Simulation summary

formula, space group, system, functional, remark, result
rhombohedral MgI₂, R3̄m, -1.5% biaxial strain parallel to (0001), PET-OMat-S+D3(BJ) (machine-learned potential), -, ΔE vs. the undeformed cell 3.093 meV/atom; direction-averaged in-plane stress σip (positive for tension) -1.032 GPa
monoclinic Ge₅Si₁₁, Pm, +2% biaxial strain parallel to (010), Tersoff (force field), -, ΔE vs. the undeformed cell 9.431 meV/atom; direction-averaged in-plane stress σip (positive for tension) 3.519 GPa
tetragonal BaSrHf₂O₆, P4/mmm, +0.5% [001] uniaxial strain, SCAN, -, ΔE vs. the undeformed cell 0.305 meV/atom; applied uniaxial stress (σ > 0 for tension) 1.625 GPa
In3P2As, Cm, -3% biaxial strain in the (001) plane, DFT (PBEsol), -, ΔE vs. the undeformed cell 18.68 meV/atom; direction-averaged in-plane stress σip (positive for tension) -3.825 GPa
orthorhombic Mg₂Zn₃O₅, Imm2, "-4.5% [100] uniaxial strain, lateral dimensions fixed", rigid-ion Morse (force field), -, ΔE vs. the undeformed cell 16.59 meV/atom; applied uniaxial stress (σ > 0 for tension) -10.21 GPa
4H-SiC, P6₃mc, -1.6% [0001] uniaxial strain, GFN1-xTB (tight binding), -, ΔE vs. the undeformed cell 3.950 meV/atom; applied uniaxial stress (σ > 0 for tension) -7.028 GPa
wurtzite GaN, P63mc, +1.5% biaxial strain in the (0001) plane, Tersoff (force field), -, ΔE vs. the undeformed cell 6.603 meV/atom; direction-averaged in-plane stress σip (positive for tension) 6.091 GPa
Ga3AlN4, P-43m, +0.5% uniaxial strain along [111], rSCAN, -, ΔE vs. the undeformed cell 0.291 meV/atom; applied uniaxial stress (σ > 0 for tension) 1.967 GPa
trigonal NiCuAl₃, P3m1, "+2.4% shear, axes [11̄00] and [0001]", EAM (force field), -, ΔE vs. the undeformed cell 0.525 meV/atom; shear stress τ 0.438 GPa
MgO, P42/mnm, "+2% uniaxial strain along [001], other dimensions held", SevenNet-l3i5+D3(BJ) (machine-learned potential), -, ΔE vs. the undeformed cell 3.111 meV/atom; applied uniaxial stress (σ > 0 for tension) 3.957 GPa
monoclinic Hf₃NbN₄, C2/m, +1.2% biaxial strain parallel to (010), PET-OMat-S (machine-learned potential), -, ΔE vs. the undeformed cell 4.708 meV/atom; direction-averaged in-plane stress σip (positive for tension) 5.391 GPa
ZrVN2, P4/mmm, "+2.25% uniaxial strain along [110], other dimensions held", CHGNet 0.3.0 (machine-learned potential), -, ΔE vs. the undeformed cell 5.369 meV/atom; applied uniaxial stress (σ > 0 for tension) 6.140 GPa
cubic BaSrHfZrO₆, F4̄3m, +1% biaxial strain parallel to (001), SevenNet-l3i5 (machine-learned potential), -, ΔE vs. the undeformed cell 3.147 meV/atom; direction-averaged in-plane stress σip (positive for tension) 3.337 GPa
Zr₄SSe₇, -, "two-dimensional structure, in-plane εxx = εyy = -1.5%", DFT (PBE), -, "ΔE vs. the undeformed cell 4.751 meV/atom; average in-plane stress σ2D (+ tensile, − compressive) -1.266 N/m"
monoclinic In₃AlSb₄, Pm, +1% [100] uniaxial strain, DFT (PBE), -, ΔE vs. the undeformed cell 0.589 meV/atom; applied uniaxial stress (σ > 0 for tension) 0.560 GPa
hexagonal WMoRu₆, P6̄m2, -4.5% biaxial strain parallel to (112̄0), MACE-MPA-0 (machine-learned potential), -, ΔE vs. the undeformed cell 123.0 meV/atom; direction-averaged in-plane stress σip (positive for tension) -28.62 GPa
KLaRu2O6, Amm2, +1.2% biaxial strain in the (001) plane, MACE-MPA-0 (machine-learned potential), -, ΔE vs. the undeformed cell 2.870 meV/atom; direction-averaged in-plane stress σip (positive for tension) 3.032 GPa
orthorhombic HfSnO₄, Cmmm, "+2.4% [100] uniaxial strain, lateral dimensions fixed", PET-OMAD-S (machine-learned potential), -, ΔE vs. the undeformed cell 8.113 meV/atom; applied uniaxial stress (σ > 0 for tension) 8.499 GPa
rhombohedral W₄Mo, R3̄m, +2% biaxial strain parallel to (0001), EAM (force field), -, ΔE vs. the undeformed cell 20.70 meV/atom; direction-averaged in-plane stress σip (positive for tension) 10.25 GPa
trigonal Hg₆S₂Se₃Te, P3m1, "ε_biax = +2% in the (0001) plane, all other strains zero", DFT (r2SCAN), -, ΔE vs. the undeformed cell 7.825 meV/atom; direction-averaged in-plane stress σip (positive for tension) 2.041 GPa
monoclinic YSc₂AlN₄, Cm, +0.75% biaxial strain parallel to (100), DFT (PBEsol), -, ΔE vs. the undeformed cell 1.586 meV/atom; direction-averaged in-plane stress σip (positive for tension) 3.119 GPa
zinc-blende InP, F-43m, -1% biaxial strain in the (001) plane, DFT (LDA), -, ΔE vs. the undeformed cell 1.495 meV/atom; direction-averaged in-plane stress σip (positive for tension) -0.971 GPa
Ag3AsS3, R3c, -1.5% uniaxial strain along [0001], SevenNet-l3i5 (machine-learned potential), doubtful: it relaxed to a cell whose proportions differ from the given one's by over 8%, ΔE vs. the undeformed cell 0.084 meV/atom; applied uniaxial stress (σ > 0 for tension) -0.073 GPa
Sc4InN5, I4/m, +2% biaxial strain in the (001) plane, PET-OMat-S+D3(BJ) (machine-learned potential), -, ΔE vs. the undeformed cell 11.04 meV/atom; direction-averaged in-plane stress σip (positive for tension) 7.249 GPa
Mo3Ag, P2/m, -1.5% uniaxial strain along [100], EAM (force field), -, ΔE vs. the undeformed cell 2.832 meV/atom; applied uniaxial stress (σ > 0 for tension) -3.650 GPa
monoclinic Pd₄GeSi, C2/m, -2.4% biaxial strain parallel to (001), MACE-MPA-0 (machine-learned potential), doubtful, ΔE vs. the undeformed cell 10.05 meV/atom; direction-averaged in-plane stress σip (positive for tension) -4.107 GPa
trigonal Ce₂ZrO₆, P3̄m1, -0.8% biaxial strain parallel to (0001), DFT (PBE), -, ΔE vs. the undeformed cell 1.446 meV/atom; direction-averaged in-plane stress σip (positive for tension) -2.031 GPa
SnSSe, Cc, +0.8% uniaxial strain along [010], MACE-MPA-0 (machine-learned potential), -, ΔE vs. the undeformed cell 0.056 meV/atom; applied uniaxial stress (σ > 0 for tension) 0.073 GPa
tetragonal YIn₄N₅, I4/m, +0.75% biaxial strain parallel to (001), GFN1-xTB (tight binding), doubtful: the cell isn't fully relaxed, ΔE vs. the undeformed cell 4.852 meV/atom; direction-averaged in-plane stress σip (positive for tension) 13.32 GPa
trigonal ScGaAl₂N₄, P3m1, -1.5% biaxial strain parallel to (0001), DFT (PBEsol), -, ΔE vs. the undeformed cell 6.081 meV/atom; direction-averaged in-plane stress σip (positive for tension) -5.592 GPa
monoclinic InTl₂GaSe₄, P2/m, +1.5% biaxial strain parallel to (001), PET-OMAD-S (machine-learned potential), -, ΔE vs. the undeformed cell 2.948 meV/atom; direction-averaged in-plane stress σip (positive for tension) 1.236 GPa
orthorhombic In₂Ga₃P₄As, Imm2, "ε_biax = +1.6% in the (010) plane, all other strains zero", PET-OMat-S+D3(BJ) (machine-learned potential), -, ΔE vs. the undeformed cell 6.098 meV/atom; direction-averaged in-plane stress σip (positive for tension) 2.573 GPa